According to r2SCAN+rVV10, antimony selenide bromide [Pnma, orthorhombic] has a volume of 28.9 Å³/atom.
According to r2SCAN+rVV10, Rb2NiCl6 [I4/mmm, tetragonal] has a volume of 25.0 Å³/atom.
At the r2SCAN level, Cs2TiWN4 [I-4, tetragonal] shows a volume of 20.2 Å³/atom.
According to r2SCAN, ThIrC [P42/mmc] has a volume of 18.3 Å³/atom.